Computed values

rock salt scandium nitride by DFT-LDA → electronic DOS in a window of about ±0.2 eV centered on the Fermi energy 0.031 states/eV per atom, GH 177.3 GPa, Hill Young's modulus EH 421.1 GPa, second-order elastic constant C11 466.6 GPa, second-order elastic constant C12 103.4 GPa, second-order elastic constant C44 174.6 GPa
monoclinic KO3Cl (P21/m) by rSCAN → direction-averaged hole mass mh (harmonic mean) 6.499 mₑ